reaction Rh(cod)(Cp)* → Rh(cod)* + (Cp)* on Rh(111) precovered with 7.6 CO per nm², 1.57 nm² cell, cod: 1,5-cyclooctadiene
functional: optB88-vdW//rev-vdW-DF2
remark: the same calculation in rev-vdW-DF2 missed its lab check on clean surfaces' barriers; the path may rise further; only an estimate, as no saddle converged
activation barrier relative to the adsorbed reactant: 0.35 eV

reaction Ir(EtCp)(chd)* → Ir(chd)* + (EtCp)* on Ir(111) precovered with 5.6 NH per nm², 1.61 nm² cell, chd: 1,3-cyclohexadiene
functional: optB88-vdW//rev-vdW-DF2
remark: the same calculation in rev-vdW-DF2 missed its lab check on clean surfaces' barriers; the layer rearranges into a lower form than its reference; counts from the reactant's rearranged layer; the top may be too high, as its layer is in a higher form than the reactant's; the search may have missed a lower arrangement of the layer; the path may rise further; only an estimate, as no saddle converged
activation barrier relative to the adsorbed reactant: 1.43 eV

reaction N2H4* → 2 NH2* on Ru(10-15) precovered with 0.6 cymene per nm², 1.69 nm² cell, cymene: p-cymene
functional: rev-vdW-DF2
remark: this method missed its lab check on clean surfaces' barriers; the search may have missed a lower arrangement of the layer
activation barrier relative to the adsorbed reactant: 0.49 eV
transition-state energy relative to the separately adsorbed products: 2.96 eV

the reaction CH3OH* → CH3O* + H* on Mo(321) precovered with 6.3 Br per nm², 1.11 nm² cell
functional: RPBE//rev-vdW-DF2
activation barrier relative to the adsorbed reactant: 0.47 eV
transition-state energy relative to the separately adsorbed products: 1.73 eV
transition-state destabilisation relative to the clean surface, both energies referenced to the gas (positive = less stable): 0.56 eV

decomposition of adsorbed CH₃OH to adsorbed CH₃ and adsorbed OH on Co/Si-terminated CoSi₂(110)
functional: r2SCAN+rVV10//rev-vdW-DF2
remark: the same calculation in rev-vdW-DF2 missed its lab check
activation barrier relative to the adsorbed reactant: 1.11 eV
TS energy vs. gas-phase reactant: 0.32 eV